Simulation summary

Calculations on a (10-11) film of Ta2W3Mo2 (about 11 Å thick (on the ordered crystal's own axes)) with GGA-PBEsol yield a work function of 4.0 eV.
Calculations on a (100) slab of PtPd3 (I4/mmm) (3.9 Å film) with r2SCAN+SOC yield a work function of 5.1 eV.
Calculations on a (110) slab of FeCo5Al4 (P4/mmm) (4.0 Å film) with GGA-PBEsol yield a work function of 4.8 eV.
Calculations on a (110) slab of MoCo3Al2 (P4/mmm) (9.7 Å film) with r2SCAN-L yield a work function of 4.6 eV.
With GGA-PBEsol, we obtain for a (10-10) slab of CsSnBi (P63mc) (11.9 Å film) a work function of 3.0 eV.
With GGA-PBEsol, we obtain for a (010) slab of Sc6Te2Se (C2/m) (7.6 Å film) a work function of 3.2 eV.
With r2SCAN+SOC, we obtain for a (10-10) slab of Au3Cu2Zn3 (P-62m) (18.1 Å film) (remark: doubtful: the k-mesh, or the interpolation on it, may be too coarse) a work function of 4.5 eV.
Calculations on a (110) slab of CaZn2Al2 (P4/nmm) (4.1 Å film) with r2SCAN+D3(BJ) yield a work function of 3.6 eV.
With HISS, we obtain for a (0001) slab of CoNi2Al4 (R-3m) (6.5 Å film) a work function of 4.7 eV.
With GGA-PBEsol, we obtain for a (001) slab of HfZr4C4 (I4/m) (9.3 Å film) a work function of 3.7 eV.
With N12, we obtain for a (10-10) slab of MgHf2Ni4Al (P-3m1) (10.7 Å film) a work function of 3.6 eV.
Calculations on a (100) slab of NbPd4 (I4/m) (12.5 Å film) with r2SCAN+rVV10 yield a work function of 4.5 eV.
Calculations on a (001) slab of Hf4S (P2/c) (11.4 Å film) with GGA-PBEsol yield a work function of 3.3 eV.
With HSE, we obtain for a (110) slab of RuPdP (F-43m) (3.9 Å film) a work function of 5.0 eV.
With HSE, we obtain for the (10-10) surface of Ni6Ge2Si (P-62m) (5.6 Å film) a work function of 4.8 eV.
With HSE, we obtain for a (110) slab of YPt2Ge (Pnma) (7.6 Å film) a work function of 4.3 eV.
Calculations on a (11-20) slab of BaCa2Mg2In2 (R-3m) (12.7 Å film) with AM05 yield a work function of 2.5 eV.
Calculations on a (0001) slab of Sc4Ir2Rh (R-3m) (21.9 Å film) with HSE12s yield a work function of 2.9 eV.
With r2SCAN+SOC, we obtain for a (010) slab of V4W5 (C2/m) (8.6 Å film) a work function of 4.8 eV.
Calculations on the (0001) surface of MgCoO3 (R-3) (13.5 Å film) with r²SCAN yield a work function of 7.2 eV.
Calculations on a (010) slab of LaNiGe2 (Pnma) (10.5 Å film) with HSE yield a work function of 3.8 eV.
With GGA-PBEsol, we obtain for a (101) slab of Y5Sc4In4 (I4/m) (13.2 Å film) a work function of 3.2 eV.
With r²SCAN, we obtain for a (11-20) slab of LiCaSn (P-6m2) (4.9 Å film) a work function of 3.0 eV.
With GGA-PBEsol, we obtain for a (100) slab of Ti2RuB2 (P4/mbm) (8.7 Å film) a work function of 3.9 eV.